Computed values

revTPSS run on Ti6RuTeSe (No. 174), at the lattice parameters of Zr6RuTeSe finished: electronic DOS in a window of about ±0.2 eV centered on the Fermi energy = 1.240 states/eV per atom
r²SCAN run on K2Al2O2TeS (No. 25) finished: ρ = 3.022 g/cm3, mean nearest-neighbour (NN) spacing = 2.198 Å, length of lattice vector a = 3.271 Å, cell parameter along the b axis = 4.000 Å, c lattice constant = 13.60 Å, average of the 2 shortest interatomic distances from the Al site = 1.830 Å
HSE run on SnPbAs2 (No. 160), under +1.2% shear between [11-20] and [1-100] finished: theoretical E_gap = 0.0 eV
GGA-PBEsol run on Pd4NiCoSn2 (No. 47) finished: theoretical E_gap = 0.0 eV
TM run on Y3Ir (Cmcm), at 4 GPa finished: electronic DOS in a window of about ±0.2 eV centered on the Fermi energy = 1.085 states/eV per atom
DFT-LDA run on 1T-VTe2 (P-3m1), -1.5% biaxial strain in the (0001) plane finished: electronic DOS in a window of about ±0.2 eV centered on the Fermi energy = 0.838 states/eV per atom, ⟨vF⟩ = 3.122 10⁵ m/s, maximum atom-resolved spin moment = 0.000 Bohr magnetons, spin polarization around the Fermi energy = -0.94 %
PET-OMAD-S (machine-learned potential) run on IrRhIn4 (P4/mmm) finished: compression modulus = 106 GPa
WC run on Zr8In4Al3Ga (No. 139) finished: theoretical E_gap = 0.0 eV
PBEsol+DMFT run on FePtAgCu (No. 119) finished: maximum dynamically screened moment of a d shell in the paramagnetic state = 2.748 Bohr magnetons, largest unscreened (instantaneous) d-shell local moment = 2.881 Bohr magnetons
BLYP run on LaHg2Al (No. 225) finished: V/N = 27 A^3/atom
HISS run on ZrNbCN (No. 51), under biaxial strain of -0.5% in the (001) plane finished: theoretical E_gap = 0.0 eV
PBEsol+DMFT run on WMoCo3Al3 (Pmm2) finished: maximum dynamically screened moment of a d shell in the paramagnetic state = 0.983 Bohr magnetons, largest unscreened (instantaneous) d-shell local moment = 1.780 Bohr magnetons, quasi-particle mass in units of the bare band mass = 2.045
PET-OMAD-S (machine-learned potential) run on Y6As2Sb3Bi (C2/m) finished: compression modulus = 65 GPa
SevenNet-l3i5 (machine-learned potential) run on PtAl (R-3m) finished: elastic stiffness coefficient c44 = 57.12 GPa, VRH Poisson's ratio = 0.434, longitudinal sound speed in the polycrystalline material = 4.049 km s⁻¹, transverse elastic wave velocity in the polycrystal = 1.384 km s⁻¹, Debye temperature (elastic) = 188.9 K
rev-vdW-DF2 run on TaMo3Se8 (No. 44) finished: V/N = 21 A^3/atom
r²SCAN+rVV10 run on Ge3Sc2Se2Te4 (No. 160) finished: electronic DOS in a window of about ±0.4 eV centered on the Fermi energy = 0.190 states/eV per atom
GGA-PBEsol run on NaSr2Fe2N3 (No. 15), -3% uniaxial strain parallel to [100] finished: maximum atom-resolved spin moment = 1.865 Bohr magnetons, total energy per atom referenced to zero strain = 2.489 meV/atom, σ (uniaxial, tension positive) = -1.640 GPa
HSE run on Hf2TaS2Se4 (No. 156) (remark: doubtful: it includes the strain energy of another functional's geometry) finished: E_form = -1.3 eV per atom
GGA-PBEsol run on AgZrPd2 (No. 194) finished: softest optical mode frequency at q = 0 (negative if unstable) = 43.68 cm-1
GGA-PBEsol run on KMnBiCl6 (No. 149), AFM stacking of FM (10-10) layers finished: maximum atom-resolved spin moment = 4.406 Bohr magnetons, energy difference ΔE with respect to the ferromagnetically initialised state = -1.64 meV per Mn atom
HSE06+BSE run on SrAl2O4 (strontium monoaluminate) (No. 40) finished: n(589 nm) with excitonic effects = 1.716; vs measured: SrAl2O4 (P21): refractive index 1.663 (at 589 nm, greatest principal value)
GGA-PBEsol run on YHf4Co5 (No. 123) finished: electronic DOS in a window of about ±0.2 eV centered on the Fermi energy = 0.972 states/eV per atom
HSE06+D3 run on Ga4Te2SeS (No. 6), +2% uniaxial strain parallel to [010] finished: total energy per atom referenced to zero strain = 2.624 meV/atom, σ (uniaxial, tension positive) = 1.482 GPa
GGA-PBEsol run on Mg7Ga (No. 187) finished: elastic stiffness coefficient c33 = 62.08 GPa, elastic stiffness coefficient c44 = 18.47 GPa, VRH Poisson's ratio = 0.321, longitudinal sound speed in the polycrystalline material = 5.172 km s⁻¹, transverse elastic wave velocity in the polycrystal = 2.659 km s⁻¹, Debye temperature (elastic) = 319.4 K